First-principles data

Crystal & Case & Functional & d(Ru–H) [angstrom] & d_min(Ru–Ru) [angstrom] & Longest Ru–Ru bond length [angstrom] & Ruthenium–carbon bond distance to the adsorbate [angstrom] \\
\hline
Ru(0001) with a quarter monolayer of atomic oxygen adsorbed at hcp hollows in a (2×2) arrangement & surface Ru atom (bonded to H and 9 Ru, and to C of the adsorbate; 1.1 Å below the adsorbate-free surface's top heavy atom) beside intact adsorbed CoCp2, surface concentration Γ = 0.99 nm⁻² & r2SCAN+rVV10 & 1.82 & 2.61 & 2.73 & 2.22 \\